Simulation summary

| compound | symmetry | system | observed | functional | remark | result |
|---|---|---|---|---|---|---|
| TlSe-type indium monotelluride(101) | - | 11.1 Å film | - | DFT-PBE | - | average nearest-neighbor distance 2.905 Å; slab thickness between the outermost nuclei 9.668 Å; minimum nearest-neighbour distance 2.690 Å |
| WGeSi | Cm | Bi substituting for Ge (next to 1 Ge, 4 Si and 5 W), 16.7% Bi | - | DFT-PBE | - | electronic density of states near the Fermi level (within about 0.4 eV) 0.272 states/eV per atom |
| Ge5Si | No. 8 | neutral vacant germanium site (next to 3 Ge and 1 Si), 30-atom cell, Si-rich | - | DFT (LDA) | doubtful: it includes the strain energy of another functional's geometry | E_form 3.2 eV |
| Hf3ZrSe8 | - | sheet | - | DFT-r2SCAN | - | formation enthalpy -1.6 eV atom⁻¹ |
| ordered Ge0.25Si0.75(11-20) | No. 160 | 5.8 Å film, hydrogen-capped | - | AM05 | - | E_vac − E_CBM 3.2 eV |
| Ta3WN4 | No. 187 | bismuth at the tungsten position, 1 in 4 | - | WC | doubtful: it includes the strain energy of another functional's geometry | substitutional energy 4.2 eV |
| TaNbC2 | P-6m2 | - | - | DFT-PBE | without LO-TO splitting | highest phonon wavenumber at q = 0 (without LO–TO splitting) 727 cm⁻¹ |
| WMo2S6 | No. 8 | sheet, 1 layer | - | MACE-MPA-0+D3(BJ) (machine-learned potential) | - | cleaving energy 0.5 J/m² |
| gamma-gallium(II) selenide | No. 160 | sheet, 2 layers | GaSe (phase not stated): ionisation energy 5.4 eV | HSE06@PBE | - | ionisation energy 5.9 eV |
| NbN | I41md | (110) surface, 13.4 Å film | - | DFT-PBE | - | E_vac − E_CBM 2.6 eV |
| rock salt titanium mononitride | - | oxygen at the nitrogen position, 6.25% O | - | DFT-PBE | - | electronic density of states near the Fermi level (within about 0.4 eV) 0.415 states/eV per atom |
| ordered Sc0.75Al0.25N | No. 221 | - | - | MACE-MPA-0 (machine-learned potential) | - | Debye temperature from elastic wave velocities 918.0 K |
| chalcopyrite copper gallium selenide(110) | No. 122 | 7.8 Å film | bulk CuGaSe2 (I-42d): band gap 1.68 eV (bulk) | DFT-HSE06 | - | calculated VBM–CBM gap 2.2 eV |
| Ti8C5 | No. 166 | - | - | DFT-PBEsol | - | volume per atom 12 A^3/atom |
| ferroelectric lithium tantalate(11-20) | - | 5.2 Å film | - | DFT-PBE | - | E_vac − E_CBM 2.5 eV |
| Sc2InAl2N5 | R3m | neutral Al vacancy (site 1 of 2), 40-atom cell | - | DFT-r2SCAN | doubtful: the moment doesn't fit the electron count, so bands are partly filled on this k-mesh | total magnetization of the cell 2.75 μ_B; largest local magnetic moment (spin contribution) 0.282 μ_B |